According to one-shot HSE06 on r2SCAN+rVV10 orbitals and geometries, a free-standing (101) film of 12 cation layers cut from polar orthorhombic (Pca21) HfO2 (polar axis c, with 1 × (F⁻ added on the positive face and O replaced by F on the negative face) per 36 Å² cell) (remark: this method missed its lab check; the k-mesh can miss a band edge) has a bulk-referenced ionization potential of the positively polarized surface of 7.83 eV and an ionisation energy from the bulk band edge (polarisation's negative face) of 8.23 eV. At the r2SCAN+rVV10 level, an antipolar Pbca Hf<sub>0.5</sub>Zr<sub>0.5</sub>O<sub>2</sub> (100) slab in vacuum (6 cation layers) (indexing basis (a, b, c) = (10.0, 5.2, 5.1) Å, interleaved Hf and Zr planes, ε<sub>∥</sub> = -1.5% (biaxial), both faces bare) (remark: not checked against measurements; the k-mesh can miss a band edge) shows a surface ionization potential on the side where the vacuum level lies higher of 7.49 eV, an ionization energy of the surface with the lower vacuum level of 7.17 eV, an electron affinity referenced to the higher of the slab's two vacuum levels of 3.50 eV, an electron affinity (E<sub>vac</sub> − E<sub>C</sub>), lower-E<sub>vac</sub> surface of 3.18 eV and a computed band-gap energy (counting any surface states) of 3.99 eV. According to r2SCAN+rVV10, a free-standing (-101) slab of monoclinic (P21/c) ZrO<sub>2</sub> with 8 cation layers (surface peroxide formed by adding 1 O to each face of the 35 Å² cell) (remark: the same calculation in HSE06 missed its lab check; the k-mesh can miss a band edge) has an E<sub>vac</sub> − E<sub>VBM</sub>(bulk) on the side with the higher vacuum level of 8.19 eV and a bulk-referenced ionization potential on the side with the lower vacuum level of 7.06 eV.